Computed values

## clean W(110) vs. a-Si<sub>3</sub>N<sub>4</sub>, σ(NH<sub>2</sub>) = 4.3 nm⁻², σ(NH) = 4.3 nm⁻², initial uptake of Mo(CO)6 after the inhibitor 2,2,6,6-tetramethyl-3,5-heptanedione (enol) (100 Pa; a full layer wherever it stays), precursor pressure of 10 Pa
transition-state theory on optB88-vdW//r2SCAN+rVV10 (no better than guessing on published processes) results
remark: r2SCAN+rVV10 missed its lab check on sticking probabilities; first steps on ideal surfaces, not a film's selectivity; one patch of a glass that a learned potential made; the slab has a lower form; this approach missed its lab check on selectivity; uptake on W(110) is rough
log10 of the uptake rate ratio of W(110) to Si<sub>3</sub>N<sub>4</sub> at 150 °C: 7.2
log10 of the uptake rate ratio of W(110) to Si<sub>3</sub>N<sub>4</sub> at 250 °C: 5.5
log10 of the uptake rate ratio of W(110) to Si<sub>3</sub>N<sub>4</sub> at 350 °C: 4.3